Computed values

Formula; Theory; Mean atomic volume [Å3/atom]
fergusonite samarium niobate; PBE+D3; 13.0